Simulation summary

Q: What does r²SCAN give for PtPdAgSi (P4mm)?
A: The formation energy is -0.40 eV/atom.

Task: estimate the HSE06 result for CuW<sub>5</sub> (Cmmm, #65) (remark: doubtful: it includes the strain energy of another functional's geometry).
Answer: formation energy 0.36 eV/atom